{"compound": "amorphous InGaZnO4 of low density (4.75 g/cm³)", "system": "O atom (bonded to 1 In, 1 Ga and 1 Zn; 3.67 Å from the defect) at interstitial H (charge +1; as a hydroxyl; nearest metals Zn at 2.4 Å, In at 2.5 Å, Zn at 2.6 Å, Ga at 3.3 Å and Ga at 3.7 Å)", "method": "HSE06 on r2SCAN geometries", "remark": "such values missed their lab check; a learned potential made the glass", "¹⁷O quadrupole coupling constant (C_Q) [MHz]": 5.52}
{"compound": "amorphous In-Ga-Zn-O (In:Ga:Zn = 1:3:2)", "system": "O atom (bonded to 2 In and 2 Ga; 2.46 Å from the defect) at an O vacancy holding one H (charge -1; as H on metal; the missing O was bonded to 1 In, 1 Ga and 2 Zn; nearest metals Zn at 1.4 Å, Ga at 1.6 Å, Zn at 2.3 Å, In at 2.4 Å and Ga at 3.4 Å)", "method": "r2SCAN", "remark": "such values missed their lab check; a learned potential made the glass; it may ionize in a larger cell; metals trap two of the electrons, and in HSE06 such forms are almost never as stable as charge +1", "¹⁷O quadrupole coupling constant (C_Q) [MHz]": 2.51, "EFG asymmetry parameter η": 0.51}
{"compound": "amorphous In-Ga-Zn oxide (In:Ga:Zn = 1:1:2)", "system": "O atom (bonded to 1 In, 1 Ga and 1 Zn; 2.56 Å from the defect) at interstitial H (charge -1; as H on metal; nearest metals Zn at 1.7 Å, In at 2.1 Å, Zn at 2.3 Å, Ga at 2.6 Å and In at 3.2 Å)", "method": "r2SCAN", "remark": "such values missed their lab check; a learned potential made the glass; usually not the lowest form at this charge", "¹⁷O quadrupole coupling constant (C_Q) [MHz]": 4.70, "EFG asymmetry parameter η": 0.58}
{"compound": "amorphous In-Ga-Zn-O (In:Ga:Zn = 3:1:2)", "system": "O atom (bonded to 3 In and 1 Zn; 3.39 Å from the defect) at an O vacancy holding one H (charge -1; as H on metal; the missing O was bonded to 3 In and 1 Zn; nearest metals In at 1.7 Å, In at 2.1 Å, In at 2.5 Å, In at 2.7 Å and Zn at 3.7 Å)", "method": "r2SCAN", "remark": "such values missed their lab check; a learned potential made the glass; it may ionize in a larger cell; metals trap two of the electrons, and in HSE06 such forms are almost never as stable as charge +1", "¹⁷O quadrupole coupling constant (C_Q) [MHz]": 2.68, "EFG asymmetry parameter η": 0.63}